| compound | space group | system | theory | result |
|---|---|---|---|---|
| Ga2O3 | R3m | - | LDA | structural energy difference relative to the C2/m form 59.52 meV per atom |
| moissanite-6H (SiC) | - | starting from the P63mc structure | GFN1-xTB (tight binding) | energy relative to wurtzite -26.67 meV per atom |